{"formula": "CdSrFr₄Te₄(010) surface", "sg": "I222", "xc": "r²SCAN+rVV10", "IP [eV]": 3.84}
{"formula": "MgB2O4", "sg": "Pccn", "case": "(010) surface", "xc": "r²SCAN", "IP [eV]": 7.30}
{"formula": "Zn₃TeSe₂(116) surface", "sg": "I4̄m2", "xc": "r²SCAN+rVV10", "IP [eV]": 5.71}
{"formula": "CrAlO₂(011̄2) surface", "sg": "R3̄m", "xc": "r²SCAN", "IP [eV]": 4.13}
{"formula": "VNb₂Se₉(010) surface", "sg": "P1̄", "xc": "r²SCAN+rVV10", "IP [eV]": 5.68}
{"formula": "OsSb₂O₆(100) surface", "sg": "C2/c", "xc": "r²SCAN", "IP [eV]": 5.07}
{"formula": "colquiriite-type FeCaLiF₆(101̄2) surface", "xc": "r²SCAN", "IP [eV]": 7.57}
{"formula": "TaMn₂Ba₄SbO₁₁F(010) surface", "sg": "Cmc2₁", "xc": "r²SCAN", "IP [eV]": 2.78}